First-principles data

| Formula | Symmetry | System | Theory | Remark | Result |
|---|---|---|---|---|---|
| In3Al3NP5 | P3m1 | Ga_Al center (site 1 of 3), 1 in 9 | hybrid DFT (HSE06) | doubtful: it includes the strain energy of another functional's geometry | substitutional energy 0.5 eV |
| Cd2SSe | Pmm2 | neutral V_Se center (site 2 of 2), 24-atom cell, from the pure elements | hybrid DFT (HSE06) | doubtful: it includes the strain energy of another functional's geometry | formation enthalpy 3.0 eV |
| ZrIrIn5 | P4/mmm | - | vdW-DF-C09 | - | DOS within ~0.4 eV of EF 0.442 states/eV per atom |
| calcium zirconate | Cmcm | (010) facet, 10.3 Å film | HISS | - | calculated lowest direct bandgap 3.338 eV |
| LuAgTe2 | P-42_1m | (001) facet, 9.2 Å film | hybrid DFT (HSE06) | - | electron affinity 3.3 eV |
| CdCoC2O6 | R-3 | neutral C-on-Cd antisite, 40-atom cell | PBEsol+DMFT | - | largest screened d-shell local moment in the paramagnetic phase 2.900 μB; largest instantaneous d-shell magnetic moment 2.920 μB |
| Pd5NiGeSi2 | Amm2 | - | DFT (PBEsol) | - | cell volume per atom 14 Å³/atom |
| Nb3Mo3AgAl | R3 | neutral Nb-on-Mo antisite, 32-atom cell, from the pure elements | DFT (r2SCAN) | - | formation enthalpy 0.0 eV |
| Al5InGa2Te4Se4 | Pm | - | r2SCAN+D3(BJ) | - | electron band mass 0.18 m_e |
| Mn3Co | I4/mmm | (100) surface, 6.9 Å film | DFT (PBEsol) | doubtful | DOS within ~0.2 eV of EF 1.112 states/eV per atom; spin polarisation of the electronic states near the Fermi level 4.54 %; largest atomic spin magnetic moment 3.492 μB |
| Ta2Nb4As3P3 | Cm | Nb-site vanadium (site 1 of 4), 1 in 12 | hybrid DFT (HSE06) | - | DOS within ~0.4 eV of EF 0.173 states/eV per atom |
| KTlPb2Br6 | R3 | Cl_Br center (site 1 of 2), 1 in 18 | hybrid DFT (HSE06) | - | lattice parameter a 8.098 Å; lattice parameter c 20.62 Å; mean dopant-site bond length (CN = 4) 3.103 Å; ΔV/V (per-atom volumes) -0.729 % |
| Nb5Se4 | I4/m | Sn_Nb center (12-fold site), 1 in 15 | r2SCAN+SOC | doubtful: it includes the strain energy of another functional's geometry | substitutional energy 2.1 eV |
| Y2CuO4 | Cmce | (110) facet, 9.8 Å film | DFT (PBEsol) | - | E_surf 1.6 J/m² |
| NiAgCu2 | R3m | (11-20) facet, 3.9 Å film | hybrid DFT (HSE06) | doubtful: it includes the strain energy of another functional's geometry | E_surf 1.1 J/m² |
| CaPbMo2O8 | I-4 | - | mBEEF | - | mh* (harmonic average over directions) 2.139 m_e; energy relative to the composition-weighted average of CaMoO4 and PbMoO4 in their I41/a forms 8.496 meV/atom |
| Ag5Cu4 | P-3m1 | neutral V_Ag center (site 3 of 3), 36-atom cell, Cu-rich | PET-OMAD-S (machine-learned potential) | - | formation enthalpy 1.0 eV |
| delta-lithium aluminate | - | (110) facet, 6.9 Å film | rigid-ion Morse (force field) | - | E_surf 2.5 J/m² |
| two-layer pseudowollastonite (calcium metasilicate) | - | Nb_Si center (site 1 of 2), 1 in 6 | r2SCAN0 | doubtful | calculated largest spacing between adjacent energy levels near the Fermi level 3.526 eV |
| Nb3Si5C8 | P3m1 | - | MS0 | doubtful: it includes the strain energy of another functional's geometry | formation enthalpy 0.1 eV per atom |
| zirconium triselenide | P2_1/m | - | GFN1-xTB (tight binding) | - | DOS within ~0.4 eV of EF 0.236 states/eV per atom |
| TaPd9Ga2 | P4/mmm | neutral V_Pd center (site 4 of 4), 48-atom cell, from the pure elements | hybrid DFT (HSE06) | doubtful: it includes the strain energy of another functional's geometry | formation enthalpy 1.9 eV |
| Ti3MoIr | Cmcm | (001) surface, 4.4 Å film | PET-OMat-S (machine-learned potential) | - | E_surf 2.0 J/m² |
| YAlNb2O8 | C2 | - | vdW-DF-cx | - | formation enthalpy -3.1 eV per atom |
| Sr2Pt4NiGe3 | P-4m2 | - | hybrid DFT (HSE06) | - | formation enthalpy -0.7 eV per atom |
| Pt5Pd3 | P4/mmm | - | MACE-MPA-0 (machine-learned potential) | - | incompressibility 214 GPa |
| BaPb4Se5 | Immm | (010) surface, 6.2 Å film | hybrid DFT (HSE06) | - | average nearest-neighbor distance 2.854 Å; z_max − z_min of the slab's atomic positions 3.564 Å; minimum atomic pair distance r_min 2.777 Å |
| MgZnSiO4 | Cm | - | WC | - | cell volume per atom 11 Å³/atom |
| Zr3MoW | Cmcm | - | DFT (r2SCAN) | - | crystallographic density Dx 9.305 g/cm³; average nearest-neighbor distance 2.838 Å; lattice parameter a 4.801 Å; b 17.15 Å; lattice parameter c 4.800 Å; average bond length from W to its 8 closest atoms 2.888 Å |
| Ge8SSe5Te2 | Pm | P substituting for Te (site 2 of 2), 1 in 4 | rVV10 | - | substitutional energy 0.9 eV |
| NbPt9Zn2 | P4/mmm | Al_Zn center, 1 in 4 | DFT (PBEsol) | - | DOS within ~0.4 eV of EF 0.548 states/eV per atom |
| Mg3S2Se | Immm | (100) facet, 5.6 Å film | MS-PBEl | - | ionization potential 4.7 eV |